α-alumina, C–Ca complex (C(Al)–Ca(Al)), charge -1, spin 1/2, about C1 symmetry, nucleus: Al with 6 O at 1.80 to 2.10 Å, 3.16 Å from the atom with the most spin
functional: DD-PBE0 on HSE06 geometries
²⁷Al nuclear quadrupole coupling constant (NQCC): 5.59 MHz
net spin within the atom's Voronoi cell: 0.007 electrons

AlN (aluminum nitride), Si–Zr complex (Si(Al)–Zr(Al)), charge 0, spin 1, about C1 symmetry, nucleus: Al with 4 N at 1.84 to 1.91 Å, 3.19 Å from the atom with the most spin
functional: r2SCAN on HSE06 geometries
remark: the sign means little, as η is near 1
²⁷Al nuclear quadrupole coupling constant (NQCC): 3.22 MHz